orthorhombic CsH₂I (Pmmn, #59) by r2SCAN+rVV10 -> splitting of the top two valence bands 0.00 eV
orthorhombic La₃Rh₂Cu₂Ge₂Si₂ (Immm, #71) by r2SCAN meta-GGA -> imaginary part of the dielectric constant due to interband transitions at 0.5 eV 47, imaginary part of the dielectric constant due to interband transitions at 0.75 eV 28, imaginary part of the dielectric constant due to interband transitions at 1 eV 30, imaginary part of the dielectric constant due to interband transitions at 1.25 eV 20, imaginary part of the dielectric constant due to interband transitions at 1.5 eV 18, imaginary part of the dielectric constant due to interband transitions at 2 eV 14
rhombohedral BiAuTe₂ (R-3m, #166) by HSE06 hybrid DFT -> theoretical band gap 0.0 eV
tetragonal Sc₂Rh₅ZnB₂ (P4/mbm, #127) by r2SCAN meta-GGA -> colour parameter L* 76, CIE a* -2, b* 4, chroma C* 4
orthorhombic Tl₂MnF₅·H₂O (Cmcm, #63) by r2SCAN+U+rVV10 shifted to the HSE06 gap -> optical absorption edge at 1 μm⁻¹ (direct transitions only) 3.93 eV, theoretical onset energy in excess of the band gap E_g 0.55 eV, optical absorption edge at 10 μm⁻¹ (direct transitions only) 5.99 eV, α_dir(589 nm) 0.00 per μm, ideal solar cell efficiency η (thickness L = 0.5 μm, direct absorption) 0.2 %
V3Pd7 (C2/m) by r2SCAN meta-GGA -> modulus of elasticity in shear 77.9 GPa, Young modulus 204 GPa, negative ratio of transverse to axial strain 0.31, volumetric mass density 10.2 g cm⁻³, K 175 GPa, universal elastic anisotropy index 0.75
monoclinic ScTa₆C₃S₆ (C2/m, #12) by r2SCAN meta-GGA -> Sc 3d contribution to N(E_F) in states per eV per Sc atom 0.37, Ta 5d contribution to N(E_F) in states per eV per Ta atom 0.43, C 2p contribution to N(E_F) in states per eV per C atom 0.052, S 3p contribution to N(E_F) in states per eV per S atom 0.090
monoclinic Na₂In₂RhO₆ (C2/m, #12) by r2SCAN meta-GGA -> average volume per atom 13 Å^3/atom
trigonal AgMgRhCl₆ (P-31c, #163) by r2SCAN meta-GGA -> electron density-of-states effective mass 7.2 m_e, conduction-band effective DOS at 300 K 4.8e+20 per cm³, spacing of the two lowest CBs 0.00 eV, hole effective mass 3.0 m_e, density of states effective mass of holes 8.0 m_e, effective density of states in the valence band at 300 K 5.7e+20 per cm³
ZnGeTeO6 (P-31c) by r2SCAN meta-GGA -> principal EFG component V_zz at the Zn site -0.49 ×10²¹ V/m², electric field gradient asymmetry η at the zinc nucleus 0.00, unsigned quadrupole coupling constant (QCC) of Zn 1.44 MHz, Zn NQR frequency ν_NQR (highest line) 0.432 MHz, principal EFG component V_zz at the Ge site 2.32 ×10²¹ V/m², electric field gradient asymmetry η at the germanium nucleus 0.00
Ba4BiAsI2 (P2/m) by r2SCAN+rVV10 -> energy above the hull (EAH) 11 meV atom⁻¹, energy of cohesion 3.83 eV atom⁻¹, volumetric mass density 5.16 g cm⁻³, E_form (SOC) -1.647 eV atom⁻¹
Pu5Ga3 (I4/mcm) by r2SCAN meta-GGA -> ρλ along the worst axis 40.8 ×10⁻¹⁶ Ω m², spin polarisation of the current -65 %